Simulation summary

Formula; Symmetry; System; Method; Remark; Result
TlSe-type In0.5Ga0.5Te; -; -; HSE; -; theoretical band gap 0.20 eV
AgNi2Cr; P4/mmm, #123; -; MACE-MPA-0 (machine-learned potential); without LO-TO splitting; highest zone-center phonon frequency 259 cm-1
Mg4KPAs2; P4/mmm, #123; -; optPBE-vdW; -; lowest optical phonon at the zone centre (negative if imaginary) 52.39 cm⁻¹
Cu4PtTi; F-43m, #216; shear strain of +3% between the [110] and [001] directions; r²SCAN; -; "density of states within about 0.2 eV of the Fermi level 0.365 states/eV per atom; energy relative to the unstrained cell 2.320 meV/atom; shear stress 2.087 GPa"